- zircon-type BiVO4, (110) surface plane, film 10.3 angstroms in thickness: HSE06 ionization energy 8.52 eV
- cubic FePtNi6 (Fm-3m, #225): TPSS (remark: doubtful: it includes the strain energy of another functional's geometry) formation energy -0.06 eV/atom
- monoclinic W2MoS5Se (Cm, #8), freestanding sheet, 2-layer-thick film: r2SCAN (remark: doubtful) electron affinity 4.34 eV
- trigonal Te: PBE calculated smallest direct gap 0.190 eV; vs experiment: band gap = 0.32 eV (hexagonal, electrical conductivity)
- monoclinic Ga3AlN2P2 (Cm, #8), (010) surface plane, film 3.5 angstroms in thickness: LDA (remark: doubtful: it includes the strain energy of another functional's geometry) surface energy 0.80 J/m2
- trigonal W3TaS7Se (P3m1, #156), P-for-S substitution (P_S) (site 5 of 7), dopant: P, 14.3%: PBE+D3(BJ) density of states within about 0.4 eV of the Fermi level 0.280 states/eV per atom
- orthorhombic Ca2AgSi (Amm2, #38), (010) surface plane, film 5.9 angstroms in thickness: LDA density of states within about 0.2 eV of the Fermi level 0.683 states/eV per atom
- rhombohedral In4AlPAs4 (R3m, #160): PBE formation energy -0.27 eV/atom